Computed values

Zr$_{2}$Co$_{2}$Ir (space group #71) was studied in DFT (r2SCAN), where its volume per atom equals 16 Å^3/atom.
Within r2SCAN+rVV10, C$_{5}$H$_{7}$N$_{3}$O$_{4}$ (space group #2) is found to have an E$_{hull}$ of 366 meV atom⁻¹, a cohesive energy (E$_{coh}$) of 4.57 eV/atom and a ρ$_{calc}$ of 1.64 g/cm3.